Calculated properties

## H-terminated Si(100)-(2×1) (one H per dimer atom), Cl atom (bonded to Si of the surface) of reacted GeCl4 (split into Cl3Ge (on Si) and Cl (on Si)), surface coverage 0.85 nm⁻²
r²SCAN ΔSCF on r²SCAN+rVV10 geometries results
remark: its lab check passed, but had no case like this; other products may be lower
core-level Cl 2p3/2 binding energy (from the vacuum level of the adsorbate-free surface, calibrated to one measured line): 203.87 eV

## uncovered (0001) face of ruthenium, Cl atom (bonded to Ta, and to Ru of the surface; one of 2 alike) of intact adsorbed TaCl5, surface coverage 0.99 nm⁻²
RPBE ΔSCF on r²SCAN+rVV10 geometries results
remark: its lab check passed, but had no case like this
core-level Cl 2p3/2 binding energy (from the Fermi level, calibrated to one measured line): 199.06 eV